Cd2Hg3S5 (R3m), +2.4% uniaxial strain along [1-100], other dimensions held; Stillinger-Weber (force field); strain-induced change in total energy: 4.804 meV atom⁻¹; uniaxial normal stress (compression negative): 2.533 GPa
Br4C4S3 (P-1), -1.5% biaxial strain in the (010) plane; rVV10; strain-induced change in total energy: 0.762 meV atom⁻¹; avg. in-plane stress (+ = tension): -0.386 GPa
CdPb3S2Se2 (R3m), -2.25% biaxial strain in the (11-20) plane; PET-OMAD-S (machine-learned potential); strain-induced change in total energy: 6.274 meV atom⁻¹; avg. in-plane stress (+ = tension): -1.824 GPa
hexagonal NiO3Sr, -3% uniaxial strain along [1-100]; r2SCAN+rVV10; strain-induced change in total energy: 6.205 meV atom⁻¹; uniaxial normal stress (compression negative): -5.739 GPa
AlAu3O6 (C2/m), +0.5% uniaxial strain along [010]; r²SCAN; strain-induced change in total energy: 0.203 meV atom⁻¹; uniaxial normal stress (compression negative): 1.168 GPa
CdCu2GeSe2Te2 (C2), -2.4% biaxial strain in the (010) plane; r²SCAN; strain-induced change in total energy: 6.436 meV atom⁻¹; avg. in-plane stress (+ = tension): -1.653 GPa
Co5Ga4Al (P4/mmm), -1.5% uniaxial strain along [110]; PET-OMat-S (machine-learned potential); strain-induced change in total energy: 1.387 meV atom⁻¹; uniaxial normal stress (compression negative): -2.377 GPa
ZrTe5 (Cmcm), -0.75% uniaxial strain along [001]; LDA; strain-induced change in total energy: 0.382 meV atom⁻¹; uniaxial normal stress (compression negative): -0.543 GPa
Sn4SiCGe4 (P1), +0.5% biaxial strain in the (001) plane; GGA-PBEsol; strain-induced change in total energy: 0.395 meV atom⁻¹; avg. in-plane stress (+ = tension): 0.645 GPa
Ta6CrMo5 (Immm), +3% biaxial strain in the (010) plane, other dimensions held; CHGNet 0.3.0 (machine-learned potential); strain-induced change in total energy: 33.79 meV atom⁻¹; avg. in-plane stress (+ = tension): 10.11 GPa
Ti2Ga (Cmcm), +1.5% shear strain between [001] and [100]; GGA-PBEsol; strain-induced change in total energy: 0.918 meV atom⁻¹; shear stress: 1.256 GPa
Cd3CaO4 (Cmmm), +1% biaxial strain in the (001) plane, other dimensions held; PET-MAD-S 1.6 (machine-learned potential); strain-induced change in total energy: 2.416 meV atom⁻¹; avg. in-plane stress (+ = tension): 2.869 GPa